Task: estimate the r2SCAN result for ThCoGa$_4$ in Cmcm, No. 63.
Answer: absolute value of eQV_zz/h at the cobalt nucleus 25.0 MHz and highest-frequency Co NQR line 5.34 MHz

Q: What does r2SCAN give for ScMn$_2$Al$_4$ in I4/mmm, No. 139?
A: The largest sphere-integrated spin magnetic moment is 2.99 μB.